Simulation summary

HSE12s gives Ta2MnFeRu4 in I4/mmm a magnetic moment of 1.15 Bohr magnetons per atom.